DFT results

| Formula | Symmetry | System | Method | Remark | Electron affinity [eV] |
|---|---|---|---|---|---|
| MgCd5Te6 | Cm | (010) surface, 6.9 Å film | GGA-PBEsol | - | 3.7 |
| InGa2As2Sb | I-4m2 | (100) slab, 10.5-Å-thick slab | HSE | - | 3.9 |
| indium orthotantalate | Cmmm | (100) slab, 13.5-Å-thick slab | HSE | - | 5.7 |
| chlorothiodithiazyl chloride | P21 | freestanding sheet, layer count 2 | HSE03 | doubtful | 4.2 |
| MgHgS2 | Pmc21 | (010) surface, 21.0 Å film | vdW-DF | - | 4.4 |
| In4Al3GaS6Se2 | - | sheet | LDA | doubtful | 4.6 |
| La2WN4 | Fddd | (010) slab, 10.6-Å-thick slab | r²SCAN | - | 2.7 |
| Y2AuCuSi2 | P-6m2 | (11-20) slab, 4.2-Å-thick slab | SOGGA | - | 3.7 |
| MgAg2GeTe4 | I-42m | (100) slab, 15.8-Å-thick slab | mBEEF | - | 5.5 |
| GaAl4As5 | I-4m2 | (100) slab, 8.0-Å-thick slab | r²SCAN+D4 | - | 4.1 |
| BaYb2NiO5 | - | (100) surface slab, ~7 Å thick | r²SCAN | doubtful; 4f levels left out | 1.7 |
| cadmium diiodide | R-3m | freestanding sheet, layer count 2 | r²SCAN+D3(BJ) | - | 3.8 |
| InAl4P5 | I-4 | (100) surface, 8.8 Å film | HSE | - | 5.0 |
| Li4SrAs2 | R-3m | (11-20) slab, 4.4-Å-thick slab | LDA | - | 2.6 |
| Ga3Al2NP4 | - | (010) surface slab, thickness: approx. 8 Å, indexing: ordered cell, substitution: Sb for outermost P | SG4 | - | 3.8 |
| SbAsO3 | P21/c | sheet, 3 layers | rVV10 | - | 2.6 |
| Sr3Si2As4 | C2/c | (001) slab, 6.2-Å-thick slab | LDA | - | 3.1 |
| ZnGaAsS | R3m | (11-20) slab, 13.7-Å-thick slab | GGA-PBEsol | - | 3.8 |
| TiWO5 | Cm | (010) slab, 5.7-Å-thick slab | HISS | - | 5.0 |
| Sr2SbSnP | P21/m | (010) slab, 4.4-Å-thick slab | HSE | - | 3.1 |
| Pb2SeTe | R3m | (11-20) slab, 8.7-Å-thick slab | HSEsol | - | 3.3 |
| Pb6STe5 | P-3m1 | (10-10) slab, 7.8-Å-thick slab | HISS+SOC | - | 4.2 |
| KNaRu2O6 | C2/c | (001) surface, 13.7 Å film | GGA-PBEsol | not the ground state; doubtful: the cells may be in different spin or electronic states, so their differences needn't come from the stated change | 4.2 |
| AuGaS2 | Cc | (010) slab, 12.6-Å-thick slab | EV93 | - | 3.4 |
| Mg2GeSe4 | I-42m | (101) surface, 15.7 Å film | HSE | - | 3.9 |
| Pb2CdO2I2 | - | freestanding sheet | r²SCAN | - | 2.9 |
| In2Ga2BAs5 | R3m | (11-20) slab, 4.0-Å-thick slab | r²SCAN+D3(BJ) | - | 3.7 |
| Al2NP | Pmc21 | (110) slab, 9.0-Å-thick slab | HISS | - | 3.0 |
| Ga3PAs2 | Cc | (010) slab, 17.8-Å-thick slab | GGA-PBEsol | - | 4.2 |
| MgZn3O4 | Cmcm | (010) surface, 7.8 Å film | r²SCAN | - | 4.4 |
| Ti2TeSe6 | - | vanadium dopant on a Te site in a sheet, 1 out of 5 | r²SCAN | - | 5.6 |
| CaCo4Sn6 | - | (001) film, about 9 Å thick (on the ordered crystal's own axes), with Ge for the outermost Sn | GGA-PBEsol | - | 4.7 |